First-principles data

1. bromine–lanthanum neutral-atom pair in isolation, lowest potential curve found, separated-atom asymptote set to zero: scalar-relativistic r²SCAN (remark: not checked against measurements; r2SCAN's free La atom has a configuration that isn't the lowest in CCSD(T)) interaction energy (1.8 Å apart) 8.184 eV, interaction energy (2 Å apart) 0.948 eV, interaction energy (2.2 Å apart) -2.601 eV, interaction energy (2.4 Å apart) -4.203 eV